Computed values

Compound	Symmetry	Case	Method	Remark	Result
SnPtS4	P2/m	+1% biaxial strain in the (100) plane	PET-OMat-S+D3(BJ) (machine-learned potential)	-	frequency of the lowest Γ-point optical mode (negative values denote imaginary frequencies) 105.9 1/cm
InGaAlAs3	Pmm2	-	PET-OMat-S (machine-learned potential)	without LO-TO splitting	maximum zone-center phonon frequency (no LO-TO splitting) 361 1/cm
WCo	R-3m, No. 166	-	DFT-r2SCAN	-	DOS within ~0.2 eV of EF 0.867 states/eV per atom; mean carrier speed at the Fermi energy 4.599 10⁵ m/s; spin polarization P close to the Fermi level -15.91 %; maximum local spin moment 1.564 Bohr magnetons
CdCl2	R-3m	+2% biaxial strain in the (0001) plane, other dimensions held	PBE+D3(BJ)	-	average nearest-neighbor distance ⟨dNN⟩ 2.674 Å; smallest first-neighbour distance of chlorine 2.674 Å; largest Cl–ligand distance in the first coordination shell 2.674 Å
MnTe	P63/mmc	+2.4% biaxial strain in the (0001) plane	DFT-PBE	doubtful: it relaxed to a cell whose proportions differ from the given one's by over 8%	strain energy 5.536 meV per atom; average in-plane stress (tensile positive) 1.690 GPa
CoNi2Si6	I4/mmm	at 3 GPa	DFT-PBEsol	-	V/N 12.5 Å³ per atom
TbCo4B4	P42/nmc, No. 137	-	DFT-PBE	-	V/N 9.7 Å³ per atom
Sc4YN5	R-3m	-	MACE-MPA-0 (machine-learned potential)	without LO-TO splitting	maximum zone-center phonon frequency (no LO-TO splitting) 628 1/cm